DFT results

[SevenNet-l3i5 (machine-learned potential)] Mg2ZrTiPt4Bi4 [I-4]: bulk modulus = 95 GPa
[MACE-MPA-0 (machine-learned potential)] AgCu7 [Fm-3m]: bulk modulus = 124 GPa
[MACE-MPA-0 (machine-learned potential)] Au4Pd4Ge [I4/mmm]: bulk modulus = 129 GPa
[PBEsol] Ti5Ga [Cmmm]: bulk modulus = 122 GPa
[PET-MAD-S 1.6 (machine-learned potential)] Ti2Au4Cd3 [P-3m1]: bulk modulus = 108 GPa
[HSE06] PdIr2Si2 [P-3m1]: bulk modulus = 216 GPa
[MACE-MPA-0 (machine-learned potential)] PtIrCu2Al6 [P3m1]: bulk modulus = 135 GPa
[PET-OMat-S (machine-learned potential)] Hf8FeCoZn2 [I4/mmm]: bulk modulus = 115 GPa
[PET-OMAD-S (machine-learned potential)] Ag7Ga [Pmmm]: bulk modulus = 109 GPa
[WC] CaIn2Sb [P4/mmm]: bulk modulus = 40 GPa
[SevenNet-l3i5 (machine-learned potential)] Lu2CN2O2 [P-3m1]: bulk modulus = 136 GPa
[SevenNet-l3i5 (machine-learned potential)] LaNi2In [R-3m]: bulk modulus = 82 GPa
[r2SCAN] oxovanadium(V) phosphate (VPO5) [C2/c]: bulk modulus = 90 GPa
[MACE-MPA-0 (machine-learned potential)] LaCrH6 [R-3m] (remark: not the ground state): bulk modulus = 55 GPa
[MACE-MPA-0 (machine-learned potential)] Al4NPAs2 [P-4m2] (remark: doubtful: it relaxed to a cell whose proportions differ from the given one's by over 8%): bulk modulus = 95 GPa
[PET-OMat-S (machine-learned potential)] AlGaSSe2 [P43]: bulk modulus = 27 GPa